trigonal GaSnO$_{3}$ (P$\bar{3}$1m, #162)
functional: PBEsol, with HSE06's band energies
weighted electron mobility μ(m*$_{DOS}$/m$_{e}$)^(3/2): 29 cm2/V·s
c-axis electron mobility: 200 cm2/V·s

Cs3AgSe2 (R-3c)
functional: PBEsol, with HSE06's band energies
weighted electron mobility μ(m*$_{DOS}$/m$_{e}$)^(3/2): 10 cm2/V·s
electron mobility along [001] (tetragonal) or [0001] (trigonal or hexagonal): 54 cm2/V·s

trigonal molybdenum sulfoselenide (P$\bar{3}$m1, #164)
functional: PBEsol, with HSE06's band energies
weighted electron mobility μ(m*$_{DOS}$/m$_{e}$)^(3/2): 480 cm2/V·s
electron mobility along [001] (tetragonal) or [0001] (trigonal or hexagonal): 24 cm2/V·s

hexagonal K$_{2}$NaAs (P6$_{3}$/mmc, #194)
functional: PBEsol, with HSE06's band energies
weighted electron mobility μ(m*$_{DOS}$/m$_{e}$)^(3/2): 32 cm2/V·s
electron mobility along [001] (tetragonal) or [0001] (trigonal or hexagonal): 430 cm2/V·s

hexagonal InGaO$_{3}$ (P6$_{3}$/mmc, #194)
functional: PBEsol, with HSE06's band energies
weighted electron mobility μ(m*$_{DOS}$/m$_{e}$)^(3/2): 42 cm2/V·s
electron mobility along [001] (tetragonal) or [0001] (trigonal or hexagonal): 300 cm2/V·s

tetragonal Ag$_{2}$Cu$_{2}$TiS$_{4}$ (I$\bar{4}$2m, #121)
functional: PBEsol, with HSE06's band energies
weighted electron mobility μ(m*$_{DOS}$/m$_{e}$)^(3/2): 200 cm2/V·s

CsSmO2 (P63/mmc)
functional: PBEsol, with HSE06's band energies
weighted electron mobility μ(m*$_{DOS}$/m$_{e}$)^(3/2): 55 cm2/V·s
electron mobility along [001] (tetragonal) or [0001] (trigonal or hexagonal): 31 cm2/V·s

trigonal InSnO$_{3}$ (P$\bar{3}$1m, #162)
functional: PBEsol, with HSE06's band energies
weighted electron mobility μ(m*$_{DOS}$/m$_{e}$)^(3/2): 26 cm2/V·s
c-axis electron mobility: 210 cm2/V·s

chalcopyrite zinc germanium diphosphide (I$\bar{4}$2d, #122)
functional: PBEsol, with HSE06's band energies
weighted electron mobility μ(m*$_{DOS}$/m$_{e}$)^(3/2): 400 cm2/V·s
c-axis electron mobility: 490 cm2/V·s

LiMg2InTe4 (I-42m)
functional: PBEsol, with HSE06's band energies
weighted electron mobility μ(m*$_{DOS}$/m$_{e}$)^(3/2): 33 cm2/V·s
electron mobility along [001] (tetragonal) or [0001] (trigonal or hexagonal): 89 cm2/V·s

hexagonal BaCdOTe (P6$_{3}$mc, #186)
functional: PBEsol, with HSE06's band energies
weighted electron mobility μ(m*$_{DOS}$/m$_{e}$)^(3/2): 21 cm2/V·s
p-type weighted mobility μ$_{p}$(m$_{d}$*/m$_{0}$)^(3/2): 22 cm2/V·s
μ$_{h}$ ⊥ c (tetragonal, trigonal or hexagonal): 59 cm2/V·s
electron mobility along [001] (tetragonal) or [0001] (trigonal or hexagonal): 140 cm2/V·s
ambipolar charge-carrier mobility (μ$_{amb}$): 66.1 cm2/V·s

tetragonal MgCu$_{2}$SiTe$_{4}$ (I$\bar{4}$2m, #121)
functional: PBEsol, with HSE06's band energies
weighted electron mobility μ(m*$_{DOS}$/m$_{e}$)^(3/2): 160 cm2/V·s
electron mobility along [001] (tetragonal) or [0001] (trigonal or hexagonal): 260 cm2/V·s